PBEsol on HSE06 geometries run on rutile TiO2 [P42/mnm], Tc on Ti's site, charge 0, spin 3/2, about D2h symmetry, nucleus: Ti with 6 O at 1.93 to 2.00 Å, 3.57 Å from the atom with the most spin, mean of 4 alike (remark: hardly checked against measurements for such a metal) finished: isotropic hyperfine parameter a for ⁴⁷Ti = -0.12 MHz, ⁴⁷Ti anisotropic hyperfine coupling b (A∥ = a + 2b) = -0.21 MHz